DFT results

## BiRhTe (P213), temperature: 600, bands: hse06, doping: 19
Boltzmann transport at a constant relaxation time (r2SCAN's bands fitted to HSE06's, with spin-orbit coupling) results
Seebeck coefficient at 600 K and a hole concentration of 10¹⁹ cm⁻³ in the constant relaxation time approximation: 291 uV/K
hole inertial (conductivity) effective mass at 600 K for p = 10¹⁹ cm⁻³: 0.37 m_e
complexity factor at 600 K under 10¹⁹ cm⁻³ hole doping: 6.9
p-type PF_max (600 K, τ = 10 fs): 57.9 μW/(cm K²)
peak thermoelectric power factor (PF) for holes along the most favourable axis at 600 K with a constant relaxation time of 10 fs: 57.9 μW/(cm K²)
p-type power factor anisotropy at 600 K (best-axis peak over worst-axis value at the same doping): 1.0

## MoTe2 (P63/mmc), temperature: 600, bands: hse06, doping: 19
Boltzmann transport at a constant relaxation time (r2SCAN's bands fitted to HSE06's, with spin-orbit coupling) results
Seebeck coefficient at 600 K and a hole concentration of 10¹⁹ cm⁻³ in the constant relaxation time approximation: 496 uV/K
hole inertial (conductivity) effective mass at 600 K for p = 10¹⁹ cm⁻³: 1.30 m_e
complexity factor at 600 K under 10¹⁹ cm⁻³ hole doping: 2.5
p-type PF_max (600 K, τ = 10 fs): 41.6 μW/(cm K²)
peak thermoelectric power factor (PF) for holes along the most favourable axis at 600 K with a constant relaxation time of 10 fs: 57.5 μW/(cm K²)
p-type power factor anisotropy at 600 K (best-axis peak over worst-axis value at the same doping): 5.6

## Zn13Sb10 (C2), temperature: 600, bands: hse06, doping: 19
Boltzmann transport at a constant relaxation time (r2SCAN's bands fitted to HSE06's, with spin-orbit coupling) results
Seebeck coefficient at 600 K and a hole concentration of 10¹⁹ cm⁻³ in the constant relaxation time approximation: 356 uV/K
hole inertial (conductivity) effective mass at 600 K for p = 10¹⁹ cm⁻³: 0.47 m_e
complexity factor at 600 K under 10¹⁹ cm⁻³ hole doping: 2.2
p-type PF_max (600 K, τ = 10 fs): 20.9 μW/(cm K²)
peak thermoelectric power factor (PF) for holes along the most favourable axis at 600 K with a constant relaxation time of 10 fs: 31.2 μW/(cm K²)
p-type power factor anisotropy at 600 K (best-axis peak over worst-axis value at the same doping): 2.1

## Pb2GeTeSe2 (P3m1), temperature: 600, bands: hse06, doping: 19
Boltzmann transport at a constant relaxation time (r2SCAN's bands fitted to HSE06's, with spin-orbit coupling) results
Seebeck coefficient at 600 K and a hole concentration of 10¹⁹ cm⁻³ in the constant relaxation time approximation: 354 uV/K
hole inertial (conductivity) effective mass at 600 K for p = 10¹⁹ cm⁻³: 0.26 m_e
complexity factor at 600 K under 10¹⁹ cm⁻³ hole doping: 5.4
p-type PF_max (600 K, τ = 10 fs): 56.1 μW/(cm K²)
peak thermoelectric power factor (PF) for holes along the most favourable axis at 600 K with a constant relaxation time of 10 fs: 65.5 μW/(cm K²)
p-type power factor anisotropy at 600 K (best-axis peak over worst-axis value at the same doping): 1.2

## SrPb4Se5 (I4/m), temperature: 600, bands: hse06, doping: 19
Boltzmann transport at a constant relaxation time (r2SCAN's bands fitted to HSE06's, with spin-orbit coupling) results
Seebeck coefficient at 600 K and a hole concentration of 10¹⁹ cm⁻³ in the constant relaxation time approximation: 437 uV/K
hole inertial (conductivity) effective mass at 600 K for p = 10¹⁹ cm⁻³: 0.41 m_e
complexity factor at 600 K under 10¹⁹ cm⁻³ hole doping: 6.9
p-type PF_max (600 K, τ = 10 fs): 43.1 μW/(cm K²)
peak thermoelectric power factor (PF) for holes along the most favourable axis at 600 K with a constant relaxation time of 10 fs: 76.5 μW/(cm K²)
p-type power factor anisotropy at 600 K (best-axis peak over worst-axis value at the same doping): 2.9

## KTl6In7S14 (R-3), temperature: 600, bands: hse06, doping: 19
Boltzmann transport at a constant relaxation time (r2SCAN's bands fitted to HSE06's, with spin-orbit coupling) results
Seebeck coefficient at 600 K and a hole concentration of 10¹⁹ cm⁻³ in the constant relaxation time approximation: 361 uV/K
hole inertial (conductivity) effective mass at 600 K for p = 10¹⁹ cm⁻³: 0.52 m_e
complexity factor at 600 K under 10¹⁹ cm⁻³ hole doping: 2.0
p-type PF_max (600 K, τ = 10 fs): 15.1 μW/(cm K²)
peak thermoelectric power factor (PF) for holes along the most favourable axis at 600 K with a constant relaxation time of 10 fs: 30.9 μW/(cm K²)
p-type power factor anisotropy at 600 K (best-axis peak over worst-axis value at the same doping): 4.3

## LiBaYCd3Sb4 (P21/m), temperature: 600, bands: hse06, doping: 19
Boltzmann transport at a constant relaxation time (r2SCAN's bands fitted to HSE06's, with spin-orbit coupling) results
Seebeck coefficient at 600 K and a hole concentration of 10¹⁹ cm⁻³ in the constant relaxation time approximation: 263 uV/K
hole inertial (conductivity) effective mass at 600 K for p = 10¹⁹ cm⁻³: 0.31 m_e
complexity factor at 600 K under 10¹⁹ cm⁻³ hole doping: 1.6
p-type PF_max (600 K, τ = 10 fs): 12.5 μW/(cm K²)
peak thermoelectric power factor (PF) for holes along the most favourable axis at 600 K with a constant relaxation time of 10 fs: 13.7 μW/(cm K²)
p-type power factor anisotropy at 600 K (best-axis peak over worst-axis value at the same doping): 1.2

## In4Te2S (Pnnm), temperature: 600, bands: hse06, doping: 19
Boltzmann transport at a constant relaxation time (r2SCAN's bands fitted to HSE06's, with spin-orbit coupling) results
Seebeck coefficient at 600 K and a hole concentration of 10¹⁹ cm⁻³ in the constant relaxation time approximation: 326 uV/K
hole inertial (conductivity) effective mass at 600 K for p = 10¹⁹ cm⁻³: 0.58 m_e
complexity factor at 600 K under 10¹⁹ cm⁻³ hole doping: 1.2
p-type PF_max (600 K, τ = 10 fs): 9.0 μW/(cm K²)
peak thermoelectric power factor (PF) for holes along the most favourable axis at 600 K with a constant relaxation time of 10 fs: 11.3 μW/(cm K²)
p-type power factor anisotropy at 600 K (best-axis peak over worst-axis value at the same doping): 1.7